First-principles data

PBE0-D3(BJ) on r2SCAN+rVV10 geometries gives one H2O molecule in amorphous MgSiO3 (at one cell's bottleneck, in a ring of 2 Mg, 5 Si and 7 O atoms, centred 1.65 Å from the nearest atom of the undisturbed glass, closest contact H to O 1.65 Å) (remark: not checked against measurements; a learned potential made the glass; for the intact gas, which may also react with the glass; a lower path may be missing) an activation energy of permeability (peak of the lowest-barrier path across the glass, gas-phase reference) of 0.62 eV and a diffusion barrier (highest point on the lowest-barrier path through the glass, relative to the lowest-energy site) of 1.99 eV. r2SCAN on r2SCAN+rVV10 geometries gives one H2 molecule in amorphous In2O3 (at one cell's bottleneck, in a ring of 3 In and 3 O atoms, centred 1.84 Å from the nearest atom of the undisturbed glass, closest contact H to O 1.87 Å) (remark: not checked against measurements; a learned potential made the glass; for the intact gas, which may also react with the glass; a lower path may be missing) an activation energy of permeability (peak of the lowest-barrier path across the glass, gas-phase reference) of 2.25 eV and a diffusion barrier (highest point on the lowest-barrier path through the glass, relative to the lowest-energy site) of 1.77 eV. r2SCAN+rVV10 gives one Kr atom in amorphous Al2SiO5 network (at one cell's bottleneck, in a ring of 3 Al, 3 Si and 6 O atoms, centred 2.19 Å from the nearest atom of the undisturbed glass, closest contact Kr to O 2.56 Å) (remark: not checked against measurements; a learned potential made the glass; bonds of the glass change) an activation energy of permeability (peak of the lowest-barrier path across the glass, gas-phase reference) of 3.57 eV and a zero-point energy correction to the permeation barrier of 0.03 eV. rev-vdW-DF2 on r2SCAN+rVV10 geometries gives one H2 molecule in amorphous Y2Si2O7 network (at one cell's bottleneck, in a ring of 3 Y, 3 Si and 6 O atoms, centred 1.97 Å from the nearest atom of the undisturbed glass, closest contact H to O 1.90 Å) (remark: not checked against measurements; a learned potential made the glass) an activation energy of permeability (peak of the lowest-barrier path across the glass, gas-phase reference) of 0.95 eV and a diffusion barrier (highest point on the lowest-barrier path through the glass, relative to the lowest-energy site) of 1.02 eV. PBE0-D3(BJ) on r2SCAN+rVV10 geometries gives one H2 molecule in amorphous Hf2Si2O5N2 (at one cell's bottleneck, in a ring of 3 Hf, 2 Si, 2 N and 3 O atoms, centred 1.61 Å from the nearest atom of the undisturbed glass, closest contact H to O 1.75 Å) (remark: not checked against measurements; a learned potential made the glass) an activation energy of permeability (peak of the lowest-barrier path across the glass, gas-phase reference) of 0.97 eV and a diffusion barrier (highest point on the lowest-barrier path through the glass, relative to the lowest-energy site) of 1.12 eV. PBE0-D3(BJ) on r2SCAN+rVV10 geometries predicts that one Kr atom in amorphous Nb2O5 (at one cell's bottleneck, centred 1.54 Å from the nearest atom of the undisturbed glass, closest contact Kr to O 2.62 Å) (remark: not checked against measurements; a learned potential made the glass; bonds of the glass change; the gas only turns or shifts at the saddle) has an activation energy of permeability (peak of the lowest-barrier path across the glass, gas-phase reference) of 3.08 eV and a diffusion barrier (highest point on the lowest-barrier path through the glass, relative to the lowest-energy site) of 3.15 eV. r2SCAN+rVV10 gives one CO2 molecule in amorphous GeSe2 (at one cell's bottleneck, centred 2.13 Å from the nearest atom of the undisturbed glass, closest contact O to Se 2.97 Å) (remark: not checked against measurements; a learned potential made the glass) an activation energy of permeability (peak of the lowest-barrier path across the glass, gas-phase reference) of 0.28 eV, a diffusion barrier (highest point on the lowest-barrier path through the glass, relative to the lowest-energy site) of 0.76 eV and a zero-point energy correction to the permeation barrier of 0.02 eV. r2SCAN+rVV10 gives one H2 molecule in amorphous ZrSiO4 network (at one cell's bottleneck, in a ring of 5 Zr, 4 Si and 9 O atoms, centred 2.04 Å from the nearest atom of the undisturbed glass, closest contact H to O 2.17 Å) (remark: not checked against measurements; a learned potential made the glass) an activation energy of permeability (peak of the lowest-barrier path across the glass, gas-phase reference) of 0.67 eV, a diffusion barrier (highest point on the lowest-barrier path through the glass, relative to the lowest-energy site) of 0.76 eV and a zero-point energy correction to the permeation barrier of 0.15 eV. rev-vdW-DF2 on r2SCAN+rVV10 geometries gives one Ne atom in amorphous GeS2 network (at the bottleneck in one periodic cell, closest contact 2.75 Å between Ne of the gas and S of the glass, opening centred 2.39 Å from the nearest atom of the undisturbed structure) (remark: not checked against measurements; a learned potential made the glass; the barrier is only a lower bound for its path; the top is approximate, as no saddle converged) an activation energy of permeability (peak of the lowest-barrier path across the glass, gas-phase reference) of 0.29 eV and a diffusion barrier (highest point on the lowest-barrier path through the glass, relative to the lowest-energy site) of 0.35 eV. rev-vdW-DF2 on r2SCAN+rVV10 geometries predicts that one Ar atom in amorphous SiOₓ with x = 1.5 (modelled as Si44O66) (at one cell's bottleneck, in a ring of 7 Si and 5 O atoms, centred 2.28 Å from the nearest atom of the undisturbed glass, closest contact Ar to O 2.66 Å) (remark: not checked against measurements; the glass is a bond-switching model; the top is approximate, as no saddle converged) has an activation energy of permeability (peak of the lowest-barrier path across the glass, gas-phase reference) of 1.31 eV and a diffusion barrier (highest point on the lowest-barrier path through the glass, relative to the lowest-energy site) of 1.50 eV. r2SCAN+rVV10 predicts that one N2 molecule in amorphous As2Se3 network (at the bottleneck in one periodic cell, closest contact 2.96 Å between N of the gas and As of the glass, opening centred 2.17 Å from the nearest atom of the undisturbed structure) (remark: not checked against measurements; a learned potential made the glass; one of the path's saddles is unconfirmed, so the barrier may be too low; a lower path may be missing; the top is approximate, as no saddle converged) has an activation energy of permeability (peak of the lowest-barrier path across the glass, gas-phase reference) of 0.95 eV, a diffusion barrier (highest point on the lowest-barrier path through the glass, relative to the lowest-energy site) of 1.01 eV and a zero-point energy correction to the permeation barrier of 0.03 eV. r2SCAN on r2SCAN+rVV10 geometries predicts that one HF molecule in bond-switch-generated a-SiO2 of normal density (at one cell's bottleneck, in a ring of 7 Si and 7 O atoms, centred 2.38 Å from the nearest atom of the undisturbed glass, closest contact H to O 1.57 Å) (remark: not checked against measurements; the glass is a bond-switching model) has an activation energy of permeability (peak of the lowest-barrier path across the glass, gas-phase reference) of -0.04 eV and a diffusion barrier (highest point on the lowest-barrier path through the glass, relative to the lowest-energy site) of 0.44 eV. PBE0-D3(BJ) on r2SCAN+rVV10 geometries gives one triplet O2 molecule in amorphous Ta2O5 (at one cell's bottleneck, in a ring of 6 Ta and 6 O atoms, centred 1.72 Å from the nearest atom of the undisturbed glass, closest contact O to O 2.51 Å) (remark: not checked against measurements; a learned potential made the glass; the search can miss sites where the gas takes an electron or reacts) an activation energy of permeability (peak of the lowest-barrier path across the glass, gas-phase reference) of 1.08 eV and a diffusion barrier (highest point on the lowest-barrier path through the glass, relative to the lowest-energy site) of 1.14 eV. r2SCAN on r2SCAN+rVV10 geometries predicts that one N2 molecule in amorphous GeSe network (at one cell's bottleneck, in a ring of 9 Ge and 6 Se atoms, centred 2.09 Å from the nearest atom of the undisturbed glass, closest contact N to Ge 2.50 Å) (remark: not checked against measurements; a learned potential made the glass; a lower path may be missing; the top is approximate, as no saddle converged) has an activation energy of permeability (peak of the lowest-barrier path across the glass, gas-phase reference) of 2.06 eV and a diffusion barrier (highest point on the lowest-barrier path through the glass, relative to the lowest-energy site) of 1.50 eV. PBE0-D3(BJ) on r2SCAN+rVV10 geometries gives one N2 molecule in amorphous TiSi2O6 network (at one cell's bottleneck, in a ring of 3 Ti, 4 Si and 7 O atoms, centred 2.21 Å from the nearest atom of the undisturbed glass, closest contact N to O 2.49 Å) (remark: not checked against measurements; a learned potential made the glass) an activation energy of permeability (peak of the lowest-barrier path across the glass, gas-phase reference) of 1.24 eV and a diffusion barrier (highest point on the lowest-barrier path through the glass, relative to the lowest-energy site) of 1.35 eV. rev-vdW-DF2 on r2SCAN+rVV10 geometries predicts that one H2 molecule in amorphous Zr2Al2O7 network (at the bottleneck in one periodic cell, closest contact 1.61 Å between H of the gas and O of the glass, opening centred 1.3 Å from the nearest atom of the undisturbed structure) (remark: not checked against measurements; a learned potential made the glass; bonds of the glass change; for the intact gas, which may also react with the glass; the gas reacts beyond the saddle) has an activation energy of permeability (peak of the lowest-barrier path across the glass, gas-phase reference) of 2.40 eV and a diffusion barrier (highest point on the lowest-barrier path through the glass, relative to the lowest-energy site) of 1.73 eV. r2SCAN on r2SCAN+rVV10 geometries gives one N2 molecule in amorphous LaAlO3 (at one cell's bottleneck, centred 1.47 Å from the nearest atom of the undisturbed glass, closest contact N to O 2.46 Å) (remark: not checked against measurements; a learned potential made the glass; bonds of the glass change; the gas only turns or shifts at the saddle; one of the path's saddles is unconfirmed, so the barrier may be too low; a lower path may be missing) an activation energy of permeability (peak of the lowest-barrier path across the glass, gas-phase reference) of 3.23 eV and a diffusion barrier (highest point on the lowest-barrier path through the glass, relative to the lowest-energy site) of 2.33 eV. r2SCAN on r2SCAN+rVV10 geometries gives one He atom in amorphous Sc2O3 network (at one cell's bottleneck, in a ring of 3 Sc and 3 O atoms, centred 1.82 Å from the nearest atom of the undisturbed glass, closest contact He to Sc 1.92 Å) (remark: not checked against measurements; a learned potential made the glass) an activation energy of permeability (peak of the lowest-barrier path across the glass, gas-phase reference) of 1.74 eV and a diffusion barrier (highest point on the lowest-barrier path through the glass, relative to the lowest-energy site) of 1.44 eV. rev-vdW-DF2 on r2SCAN+rVV10 geometries gives one He atom in amorphous GeO2 network (at one cell's bottleneck, in a ring of 8 Ge and 8 O atoms, centred 2.24 Å from the nearest atom of the undisturbed glass, closest contact He to O 2.38 Å) (remark: not checked against measurements; a learned potential made the glass) an activation energy of permeability (peak of the lowest-barrier path across the glass, gas-phase reference) of 0.19 eV and a diffusion barrier (highest point on the lowest-barrier path through the glass, relative to the lowest-energy site) of 0.24 eV. r2SCAN on r2SCAN+rVV10 geometries predicts that one N2 molecule in amorphous Ga2O3 (at one cell's bottleneck, in a ring of 6 Ga and 6 O atoms, centred 1.78 Å from the nearest atom of the undisturbed glass, closest contact N to O 2.30 Å) (remark: not checked against measurements; a learned potential made the glass; bonds of the glass change; for the intact gas, which may also react with the glass; one of the path's saddles is unconfirmed, so the barrier may be too low; a lower path may be missing) has an activation energy of permeability (peak of the lowest-barrier path across the glass, gas-phase reference) of 4.45 eV and a diffusion barrier (highest point on the lowest-barrier path through the glass, relative to the lowest-energy site) of 3.93 eV. r2SCAN+rVV10 gives one Kr atom in amorphous MgAl2O4 (at one cell's bottleneck, centred 0.8 Å from the nearest atom of the undisturbed glass, closest contact Kr to Al 2.43 Å) (remark: not checked against measurements; a learned potential made the glass; bonds of the glass change; a lower path may be missing) an activation energy of permeability (peak of the lowest-barrier path across the glass, gas-phase reference) of 5.80 eV, a diffusion barrier (highest point on the lowest-barrier path through the glass, relative to the lowest-energy site) of 3.06 eV and a zero-point energy correction to the permeation barrier of 0.02 eV. PBE0-D3(BJ) on r2SCAN+rVV10 geometries predicts that one Ne atom in amorphous La2Si2O7 network (at one cell's bottleneck, in a ring of 3 La, 2 Si and 5 O atoms, centred 1.39 Å from the nearest atom of the undisturbed glass, closest contact Ne to O 2.40 Å) (remark: not checked against measurements; a learned potential made the glass; bonds of the glass change; the energy may include a settling of the glass; the top is approximate, as no saddle converged) has an activation energy of permeability (peak of the lowest-barrier path across the glass, gas-phase reference) of 1.65 eV and a diffusion barrier (highest point on the lowest-barrier path through the glass, relative to the lowest-energy site) of 1.49 eV.